Simulation summary

* (11-20)-oriented hexagonal La3AgSnS7 surface in P63, No. 173, La-terminated, with S beneath: r2SCAN γ_surf 0.79 J m⁻²
* (2 1 1)-oriented cubic PbLa3I3 surface in I4132, No. 214, terminated by I (out of PbLa3I3), with a half-occupied layer of La4I4, PbLa3I2 (out of PbLa3I3) and Pb2La2I2 beneath: r2SCAN+rVV10 γ_surf 0.61 J m⁻²
* (1 0 -1)-oriented monoclinic Y6PtSe5 surface in C2/m, No. 12, Y-terminated, with Y4PtSe5 beneath: r2SCAN γ_surf 0.74 J m⁻²
* (0001)-oriented hexagonal Ba3NiSb2O9 surface in P63/mmc, No. 194, terminated by a half-occupied layer of Ni, with BaO3 beneath: r2SCAN+U γ_surf 1.04 J m⁻²
* (1 0 1)-oriented orthorhombic Sr2ZnO3 surface in Pnma, No. 62, Sr-terminated, with 2 O and Sr beneath: r2SCAN γ_surf 1.08 J m⁻²
* Co3Sn2S2 in R-3m, (10-11) surface, ending in half a plane of CoSn over S: r2SCAN γ_surf 1.03 J m⁻²
* (1 0 0)-oriented tetragonal Na5Al3F14 surface in P4/mnc, No. 128, terminated by a half-occupied layer of F, with 2 Na beneath: r2SCAN γ_surf 0.69 J m⁻²
* (1 1 0)-oriented orthorhombic MgZnS2 surface in Pmc21, No. 26, MgZnS2-terminated, with MgZnS2 beneath: r2SCAN γ_surf 0.55 J m⁻²
* orthorhombic BaSi2 in Pnma, (100) surface, ending in Ba over Si: r2SCAN γ_surf 0.53 J m⁻²
* (1 0 1)-oriented tetragonal SrRu2Zn2B surface in P4/mmm, No. 123, terminated by a half-occupied layer of RuB, with Zn beneath: r2SCAN γ_surf 1.54 J m⁻²
* (1 0 1)-oriented anti-ThCr2Si2-type Gd2BiO2 surface, Gd-terminated, with O beneath: r2SCAN γ_surf 0.97 J m⁻²
* (0001)-oriented rhombohedral Ba2La2ZnW2O12 surface in R-3, No. 148, Ba-terminated, with 3 O beneath: r2SCAN γ_surf 0.52 J m⁻²
* (0001)-oriented trigonal BaHfV2O8 surface in P-3m1, No. 164, terminated by a half-occupied layer of Ba, with O beneath: r2SCAN γ_surf 0.54 J m⁻²
* (1 0 3)-oriented tetragonal Y3Ni4B4C3 surface in I4/mmm, No. 139, terminated by a half-occupied layer of Y, with Y and Ni beneath: r2SCAN γ_surf 2.30 J m⁻²
* CaZr(AsO4)2 in I-4m2, (100) surface, ending in O over O and CaZrAs2O4: r2SCAN γ_surf 0.61 J m⁻²
* (1 0 -1)-oriented monoclinic SrTaF7 surface in P21/m, No. 11, F-terminated, with 2 F beneath: r2SCAN γ_surf 0.37 J m⁻²
* (10-14)-oriented rhombohedral SbI3 surface in R-3, No. 148, terminated by I (out of SbI2), with a half-occupied layer of I, SbI (out of SbI2) and SbI2 beneath: r2SCAN+rVV10 γ_surf 0.20 J m⁻²
* BaMg2Sb2 in I4/mmm, (101) surface, ending in half a plane of Ba over Mg: r2SCAN+rVV10 γ_surf 0.74 J m⁻²
* (0 1 0)-oriented triclinic BaCuP2O7 surface in P-1, No. 2, terminated by 2 O, with Cu beneath: r2SCAN γ_surf 0.25 J m⁻²
* (10-10)-oriented hexagonal BaPd5 surface in P6/mmm, No. 191, terminated by a half-occupied layer of BaPd, with Pd beneath: r2SCAN γ_surf 1.29 J m⁻²
* (1 0 -1)-oriented monoclinic Ba2Pd(AsO4)2 surface in C2/m, No. 12, O-terminated, with O beneath: r2SCAN γ_surf 0.63 J m⁻²
* PrRe4Si2 in Cmmm, (110) surface, ending in Si over Re: r2SCAN γ_surf 2.65 J m⁻²
* (1 0 0)-oriented monoclinic Na2TeO3 surface in P21/c, No. 14, O-terminated, with Na2TeO beneath: r2SCAN γ_surf 0.24 J m⁻²
* Mo2C in Pnnm, (010) surface, ending in Mo over C: r2SCAN γ_surf 3.10 J m⁻²
* (1 1 0)-oriented sulvanite Cu3NbSe4 surface in P-43m, No. 215, terminated by a half-occupied layer of Cu2Se2, with CuNbSe2 beneath: r2SCAN γ_surf 0.61 J m⁻²
* (0 0 1)-oriented monoclinic C12H6Br2Cu2FeN8 surface in C2/c, No. 15, H-terminated, with H beneath: r2SCAN+rVV10 γ_surf 0.22 J m⁻²
* CdZn3O4 in Pmn21, (010) surface, ending in Zn2O2 over O: r2SCAN γ_surf 1.09 J m⁻²
* (0 0 1)-oriented orthorhombic ScRhSi surface in Pnma, No. 62, Sc-terminated, with Si beneath: r2SCAN γ_surf 2.00 J m⁻²
* (0 1 1)-oriented monoclinic Th(C2O4)2·2H2O surface in C2/c, No. 15, terminated by 4 O, with O beneath: r2SCAN+rVV10 γ_surf 0.52 J m⁻²
* BaMg2OsH8 in P42/mmc, (101) surface, ending in half a plane of H over H: r2SCAN γ_surf 0.90 J m⁻²
* (0 1 0)-oriented monoclinic Mg3Ta2O8 surface in C2/c, No. 15, terminated by 2 Mg, with 2 O beneath: r2SCAN γ_surf 0.82 J m⁻²
* (0 0 1)-oriented monoclinic Ba2GeTe2S2 surface in P21/m, No. 11, Ba-terminated, with Te and 2 S beneath: r2SCAN+rVV10 γ_surf 0.48 J m⁻²